formula; system; method; length of the shortest adsorbate-to-surface Br-Mo bond [angstrom]
HBr on a (2×1)-O overlayer at threefold hollows on Mo(110), θ_O = 1/2 ML; coverage 0.89 per nm², reacted: split into Br (on Mo) and H (on Mo), 1 Br-H bond opened; vdW-DF2; 2.75